DFT results

NaMg2PS [P3m1] by G0W0 with the Wannier-Mott model (from r2SCAN) => energy of the lowest-lying direct excitonic state at the G₀W₀+BSE level 2.72 eV
AlGa2Li3O6 [C2/m, No. 12] by G0W0 with the Bethe-Salpeter equation (from r2SCAN) => energy of the lowest-lying direct excitonic state at the G₀W₀+BSE level 7.39 eV, calculated exciton binding energy included in the optical gap 0.52 eV
LaNb3O6 [R32, No. 155] by G0W0 with the Wannier-Mott model (from r2SCAN) => energy of the lowest-lying direct excitonic state at the G₀W₀+BSE level 2.29 eV
BClN2Sr2 [R-3m, No. 166] by G0W0 with the Bethe-Salpeter equation (from r2SCAN) => energy of the lowest-lying direct excitonic state at the G₀W₀+BSE level 4.10 eV, calculated exciton binding energy included in the optical gap 0.82 eV
strontium monoxide [Cm, No. 8] by G0W0 with the Bethe-Salpeter equation (from r2SCAN) => energy of the lowest-lying direct excitonic state at the G₀W₀+BSE level 2.14 eV, calculated exciton binding energy included in the optical gap 0.53 eV
elpasolite AlH6K2Na by G0W0 with the Bethe-Salpeter equation (from r2SCAN) => energy of the lowest-lying direct excitonic state at the G₀W₀+BSE level 4.98 eV, calculated exciton binding energy included in the optical gap 0.63 eV
AlCs2GaH4 [Pmma, No. 51] by G0W0 with the Wannier-Mott model (from r2SCAN) => energy of the lowest-lying direct excitonic state at the G₀W₀+BSE level 1.71 eV
lithium beryllium phosphate [I-4, No. 82] by G0W0 with the Bethe-Salpeter equation (from r2SCAN) => energy of the lowest-lying direct excitonic state at the G₀W₀+BSE level 9.59 eV, calculated exciton binding energy included in the optical gap 1.30 eV
Cl3INb [Imm2, No. 44] by G0W0 with the Wannier-Mott model (from r2SCAN) => energy of the lowest-lying direct excitonic state at the G₀W₀+BSE level 1.00 eV
Ba(NH2)2 [I4mm] by G0W0 with the Bethe-Salpeter equation (from r2SCAN) => energy of the lowest-lying direct excitonic state at the G₀W₀+BSE level 4.50 eV, calculated exciton binding energy included in the optical gap 0.86 eV
InNaSe4Zn2 [R-3m, No. 166] by G0W0 with the Wannier-Mott model (from r2SCAN) => energy of the lowest-lying direct excitonic state at the G₀W₀+BSE level 2.38 eV
H4Li2Sr [Cmmm, No. 65] by G0W0 with the Bethe-Salpeter equation (from r2SCAN) => energy of the lowest-lying direct excitonic state at the G₀W₀+BSE level 3.17 eV, calculated exciton binding energy included in the optical gap 0.42 eV
BiCaIO2 [I4mm, No. 107] by G0W0 with the Bethe-Salpeter equation (from r2SCAN) => energy of the lowest-lying direct excitonic state at the G₀W₀+BSE level 3.78 eV, calculated exciton binding energy included in the optical gap 0.21 eV
Be2O8P2Sr [P-3, No. 147] by G0W0 with the Bethe-Salpeter equation (from r2SCAN) => energy of the lowest-lying direct excitonic state at the G₀W₀+BSE level 8.58 eV, calculated exciton binding energy included in the optical gap 1.10 eV
Br2Cl4CsTa [C2/c, No. 15] by G0W0 with the Bethe-Salpeter equation (from r2SCAN) => energy of the lowest-lying direct excitonic state at the G₀W₀+BSE level 2.99 eV, calculated exciton binding energy included in the optical gap 1.61 eV
KLi2P [Fm-3m, No. 225] by G0W0 with the Wannier-Mott model (from r2SCAN) => energy of the lowest-lying direct excitonic state at the G₀W₀+BSE level 3.51 eV